Computed values

DFT-r2SCAN gives Ca₂CuFeO₃Se (P4/nmm, No. 129) (remark: without LO-TO splitting) a highest-frequency Γ mode without LO–TO splitting of 678 cm^-1.